| compound | space group | functional | formation energy per atom [eV/atom] |
|---|---|---|---|
| Sn2GeSi5 | Cmm2 | HSE06 | 0.12 |
| YNi$_2$SiP | I4mm, No. 107 | r²SCAN | -1.02 |
| Sn$_3$SSe$_5$ | R3, No. 146 | rVV10 | -0.33 |
| PdGeSi | I4mm, No. 107 | PET-OMat-S (machine-learned potential) | -0.05 |
| Ti$_2$S$_2$SeTe | P3m1, No. 156 | rev-vdW-DF2 | -1.24 |
| BaPtTe | I4$_1$md, No. 109 | WC | -1.12 |
| In3Al2N3P2 | R3m | HSE06 | -0.26 |
| B$_4$NP$_2$As | Pm, No. 6 | PBEsol | -0.22 |